At the MS-B86bl level, Pt4Rh4Ti3ScMg4 (#111) (remark: doubtful: it includes the strain energy of another functional's geometry) shows an E_f of -0.86 eV atom⁻¹. At the r2SCAN+rVV10 level, Ni3Co2 (#12) shows an E_f of -0.01 eV atom⁻¹. At the DFT (PBEsol) level, Ti4CN3 (#13) shows an E_f of -1.70 eV atom⁻¹. According to MS-PBEl, GaY2Te (#63) (remark: doubtful: it includes the strain energy of another functional's geometry) has an E_f of -1.10 eV atom⁻¹. At the SG4 level, GaNa3H6 (#225) shows an E_f of 0.02 eV atom⁻¹. According to DFT (PBEsol), BiCa2PO6 (#36) has an E_f of -2.61 eV atom⁻¹. At the r2SCAN meta-GGA level, Al3CuPd4 (#123) shows an E_f of -0.76 eV atom⁻¹. At the DFT (PBEsol) level, Sr3RuSb2O6 (P-3m1) shows an E_f of -1.77 eV atom⁻¹. According to BEEF-vdW, CuSnBiTe3 (P21/m) (remark: doubtful: it includes the strain energy of another functional's geometry) has an E_f of -0.12 eV atom⁻¹. According to TM, LaTa2Ru3 (P4/mmm) (remark: doubtful: it includes the strain energy of another functional's geometry) has an E_f of -0.29 eV atom⁻¹. According to BEEF-vdW, Tl4SrBaS4 (#10) has an E_f of -1.17 eV atom⁻¹. According to HSE06 hybrid DFT, pentavanadium trisilicide (#140) (remark: doubtful: it includes the strain energy of another functional's geometry) has an E_f of -0.68 eV atom⁻¹. Experimentally, it has a formation enthalpy of -94 kcal/mol (298 K). At the MACE-MPA-0 (machine-learned potential) level, ordered Hf0.5Zr0.5W2 (#216) shows an E_f of -0.16 eV atom⁻¹. At the r2SCAN+D3(BJ)-ATM+SOC level, Ga2IrBa (#194) shows an E_f of -0.57 eV atom⁻¹. At the optB88-vdW level, Rb2WClI5 (I4mm) (remark: doubtful: it includes the strain energy of another functional's geometry) shows an E_f of -1.12 eV atom⁻¹. According to r2SCAN meta-GGA, CoFe5MnGe (#6) has an E_f of -0.06 eV atom⁻¹.